{"formula": "Ga-site vacancy close to the SiO₂/GaN(11̄00) interface", "case": "interface 2, 4.3 Å into GaN, 4×N coordination", "xc": "HSE06", "remark": "one site in one model; a metastable level; the defect moves or rebonds away from this site; not converged with the cell's size; this method missed its lab check", "vertical level above valence band of GaN (charge +2 to +1) [eV]": 1.90, "relaxation energy after the vertical transition (charge +2 to +1) [eV]": 1.01, "vertical level above valence band of GaN (charge +1 to +2) [eV]": 0.03, "relaxation energy after the vertical transition (charge +1 to +2) [eV]": 0.86, "mass-weighted displacement ΔQ between the charge states (+2/+1) [amu^½ Å]": 4.4}
{"formula": "beta-gallium oxide", "sg": "C2/m", "case": "W-for-Ga substitution, charge 0, spin 3/2, on the Ga site with 6 O at a mean 2.00 Å, about Cs symmetry, nucleus: Ga with 4 O at 1.82 to 1.86 Å, 3.4 Å from the atom with the most spin, mean of 2 alike", "xc": "HSE06", "remark": "the isotropic part lacks core polarization", "principal ⁶⁹Ga hyperfine value (smallest in size) [MHz]": 24.8, "principal ⁶⁹Ga hyperfine value (middle in size) [MHz]": 24.9, "principal ⁶⁹Ga hyperfine value (largest in size) [MHz]": 27.7}